Simulation summary

crystal & space group & functional & remark & enthalpy of mixing ΔH_mix from the P3m1 end members GaAlTeS and GaAlSeS [meV/atom] \\
\hline
Ga4Al4TeSe3S4 & P3m1 & M06-SX & doubtful: it includes the strain energy of another functional's geometry & 1.550 \\